Computed values

When C28F14S2 (P-1) is calculated with rVV10 (remark: doubtful), the electron band mass is 5.09 m_0.
We ran hybrid DFT (HSE06) on Y3GaO6 (Cmc21) (+2.4% uniaxial deformation along [100]) and found that its electron band mass is 0.46 m_0.
When C30H20 (P-1) (P = 2 GPa) is calculated with AK13 (remark: doubtful), the electron band mass is 5.02 m_0.
When 4H-ZnS ([0001], [1-100] shear strain component = +5.4%) is calculated with DFT (PBEsol), the electron band mass is 0.17 m_0. In the lab, unstrained ZnS (hexagonal (C6v)) shows an electron mass of 0.28 m_e (single crystal).
We ran DFT (PBEsol) on Ga4Al3As7 (R3) (at 6 GPa) and found that its electron band mass is 0.32 m_0.
When In3Al3P4As2 (P3m1) ((0001) in-plane biaxial strain of +1%) is calculated with PBEsol+D3, the electron band mass is 0.09 m_0.
We ran DFT (PBEsol) on CdPb4S5 (I4/mmm) (-1% uniaxial deformation along [100]) and found that its electron band mass is 0.24 m_0.
When YGaBr6 (Fm-3m) is calculated with DFT (PBEsol), the electron band mass is 0.24 m_0.
When ilmenite ZnSnO3 (-1% uniaxial deformation along [0001]) is calculated with TASK, the electron band mass is 0.26 m_0.
We ran SCAN+rVV10 on SrPbCr2O8 (I-4m2) and found that its electron band mass is 1.98 m_0.
When Al3GaSe6 (Cm) is calculated with MGGAC, the electron band mass is 0.45 m_0.
When Ga8P7As (Fmm2) is calculated with DFT (r2SCAN) (remark: doubtful), the electron band mass is 0.43 m_0.
When LiAgAlInS4 (I-4) ([001], [100] shear strain component = +1.5%) is calculated with DFT (PBEsol), the electron band mass is 0.26 m_0.
When CO2 phase I is calculated with DFT (LDA) (remark: doubtful: the pseudopotential, basis or grid may have caused an error), the electron band mass is 5.35 m_0.
We ran hybrid DFT (HSE06) on Pb4SnSe3Te2 (R-3m) (remark: doubtful) and found that its electron band mass is 0.14 m_0.
We ran MS1 on CsIH6 (R-3m) and found that its electron band mass is 0.44 m_0.
When Ba3As2S8 (P-3m1) ((0001) in-plane biaxial strain of +0.75%) is calculated with DFT (r2SCAN), the electron band mass is 0.42 m_0.
When Sb3NbO7 (C2221) is calculated with DFT (r2SCAN), the electron band mass is 0.59 m_0.
We ran mBEEF on MgAgAlSe3 (Cm) and found that its electron band mass is 0.21 m_0.
When Ba3Ti2O7 (Imm2) ((010) in-plane biaxial strain of -2%) is calculated with DFT (PBEsol), the electron band mass is 0.60 m_0.
We ran DFT (PBEsol) on Cs4CrTe4 (I-42m) (remark: doubtful) and found that its electron band mass is 1.62 m_0.
We ran SCAN+rVV10 on PtSSe (P63mc) (on the lattice of HfSSe) and found that its electron band mass is 0.34 m_0.
When C8H9FN2O3 (P-1) is calculated with r2SCAN+D3(BJ) (remark: doubtful), the electron band mass is 4.51 m_0.
When In2GaSe2S (P3m1) ([1-100], [0001] shear strain component = +3.6%) is calculated with rev-vdW-DF2, the electron band mass is 0.07 m_0.
We ran SCAN+rVV10 on LiZn2GaS4 (I-42m) and found that its electron band mass is 0.24 m_0.
When Ga2Al2PAs3 (P3m1) (-1% uniaxial deformation along [0001]) is calculated with DFT (PBEsol), the electron band mass is 0.14 m_0.
We ran HISS on C15H15N3O2 (P-1) (at 3 GPa) and found that its electron band mass is 2.03 m_0.
We ran DFT (r2SCAN) on CdHfN2 (I41/amd) (cell parameters taken from ZnHfN2) and found that its electron band mass is 0.51 m_0.
When beta-CuCNS (R3m) (-0.8% uniaxial deformation along [11-20]) is calculated with DFT (r2SCAN) (remark: doubtful), the electron band mass is 1.57 m_0.
We ran DFT (LDA) on BeAl2SiN4 (I-42m) and found that its electron band mass is 0.37 m_0.
When BaSrTiS4 (P21/m) is calculated with MS1, the electron band mass is 1.30 m_0.
When MgSn2Se3 (C2/c) is calculated with DFT (r2SCAN) (remark: doubtful), the electron band mass is 0.20 m_0.